- one N atom replacing one O atom in a-InGaZnO4 cooled at a rate of 270 K ps⁻¹, O site with Zn–O = 1.93 Å and In–O = 2.06, 2.13 Å before defect formation: HSE06 (remark: a learned potential made the glass; not checked against measurements, and a related check on crystals missed; a single hole may be bound too weakly; one site in one model; includes a lasting rearrangement of the glass) transition level below conduction band (+1/0) 0.93 eV, transition level above valence band (+1/0) 1.51 eV
- alpha-quartz SiO2 (space group P3221), Zr on Si's site next to interstitial H, charge +1, C1 symmetry, atom: the defect's H, with 1 O as neighbours: r2SCAN distance H···O (to the nearest acceptor that the O-H faces) 1.94 Å, distance O···O (to the nearest acceptor that the O-H faces) 2.92 Å, angle O-H···O (to the nearest acceptor that the O-H faces) 173 degrees